amorphous Al0.5Hf0.5O1.5N0.17 on 4H-SiC by r2SCAN with hybrid band edges (remark: a learned potential made the glass) => valence band offset (VBO, hole barrier) 1.64 eV